Calculated properties

Calculations on monoclinic intermetallic La4RhPtAu2 (P2/m) with DFT (r2SCAN) yield an electrons per atom (filled shells, Pt 5d) of 8.9, a band centre from the Fermi level (filled shells, Pt 5d) of -3.71 eV, an electrons per atom (filled shells, Au 5d) of 9.6 and a band centre from the Fermi level (filled shells, Au 5d) of -5.08 eV.
With r²SCAN+rVV10, we obtain for monoclinic cesium rubidium potassium bromide (Cs2Rb3KBr6) (C2/m) a nearest neighbours (K–Br) of 3.38 Å, a nearest neighbours (Rb–Br) of 3.38 Å and a nearest neighbours (Cs–Br) of 3.53 Å.